First-principles data

| Compound | System | Theory | Remark | Result |
|---|---|---|---|---|
| GaSb (F-43m) with C replacing 3.12% of the Ga atoms (5.5×10²⁰ cm⁻³) | neutral dopants in a periodic supercell, lattice constants fixed at the undoped r2SCAN+rVV10 values, without SOC | TASK on r2SCAN geometries | not checked against measurements; its carriers are neither clearly free nor bound | doping-induced valence band edge shift (aligned at the host cores) -0.030 eV; Bloch spectral weight of the VB edge 97 %; VBM weight on C 0.6 % |
| diamond-cubic Ge (Fd-3m) with 3.12% of its atoms replaced by Be (1.4×10²¹ cm⁻³) | neutral dopants in a periodic supercell, undoped r2SCAN lattice parameters, without SOC, CBM taken at L | LAK on r2SCAN geometries | not checked against measurements | doping-induced valence band edge shift (aligned at the host cores) 0.262 eV; Bloch spectral weight of the VB edge 96 %; VBM weight on Be 3.4 %; doping-induced conduction band edge shift (aligned at the host cores) 0.188 eV; unfolded spectral weight of the conduction band minimum 95 %; beryllium character of the conduction band edge 1.2 % |